Computed values

1. α-cristobalite SiO2(101) with 4.9 NH2 per nm², reaction N-H* + AlMe3 → N-AlMe2* + CH4 (first ligand exchange), 1.63 nm² cell: HSE06-D3(BJ)//r²SCAN+rVV10 (remark: the surface is metastable, as it has a lower form) E_LUMO − E_vac of the slab after reaction, with any gaseous byproduct removed -0.83 eV
2. β-Si₃N₄(0001) (Cl: 6.0 nm⁻², NH: 6.0 nm⁻²), etch step (*N)2(*NH)SiCl + HF(g) + HF(g) → (*N)2(*NH)SiF + HCl(g) + HF(g) (HF replacing Cl, with a second HF as the proton's relay), 1.50 nm² cell: r²SCAN+rVV10 (remark: one edge is a state of the slab's back) vacuum-referenced energy of the slab's lowest unoccupied state after reaction and desorption of any volatile product -1.82 eV
3. H/Si(110) at a coverage of one H on every top-layer Si atom, etch step (*Si)(*SiH)2SiH + HF(g) + H2O(g) → (*Si)(*SiH)SiHF + *SiH2 + H2O(g) (HF breaking the Si-Si chain bond, with H2O as the proton's relay), 1.25 nm² cell: HSE06-D3(BJ)//r²SCAN+rVV10 (remark: its k-points omit Γ, so the gap may be too wide) vacuum-referenced energy of the slab's lowest unoccupied state after reaction and desorption of any volatile product -3.18 eV
4. H/Ge(111) at a coverage of one H on every top-layer Ge atom, etch step (*Ge)3GeH + H2O(g) + H2O(g) → (*Ge)3Ge(OH) + H2(g) + H2O(g) (H2O replacing H, with a second H2O as the proton's relay), 1.25 nm² cell: HSE06-D3(BJ)//r²SCAN+rVV10 (remark: its k-points omit Γ, so the gap may be too wide) vacuum-referenced energy of the slab's lowest unoccupied state after reaction and desorption of any volatile product -3.12 eV